First-principles data

- monoclinic zirconia in P2₁/c, no. 14, Cl–Sc defect pair (ClO–ScZr), charge +1, spin 1/2, on the O site with 3 Zr at a mean 2.09 Å, about C1 symmetry, nucleus: Zr with 7 O at 2.04 to 2.27 Å, 2.18 Å from the atom with the most spin: r2SCAN on HSE06 geometries (remark: this charge is never the stable one) ⁹¹Zr quadrupole coupling constant C_Q 12.7 MHz, net spin within the atom's Voronoi cell -0.014 electrons